DFT results

Task: estimate the GGA-PBEsol result for an isolated sheet of ordered MoS$_{0.5}$Se$_{1.5}$ (remark: doubtful).
Answer: electron affinity χ 4.04 eV

Q: What does GGA-PBEsol give for ScBSb$_{2}$ [P3m1]?
A: The volume is 22.5 Å3/atom.